DFT results

DFT-HSE06 predicts that MoWTi2Si2Ge6 (C2) has a longitudinal wave velocity of the polycrystalline aggregate of 6.158 km/s, a polycrystalline transverse sound velocity of 3.700 km/s and a Debye temperature (elastic) of 494.9 K.
WC predicts that Mg2PbGeAs4 (I-4) has a calculated bandgap of 0.19 eV.
DFT-PBEsol gives HfTi3N4 (Pmm2) a λ_e-ph of 0.383 and an electronic mean free path at T = 300 K of 7.495 nm.
DFT-PBEsol predicts that Y₃GaAl₂N₆ (yttrium gallium aluminum nitride) (P3m1, No. 156) has a static dielectric constant of 12.6.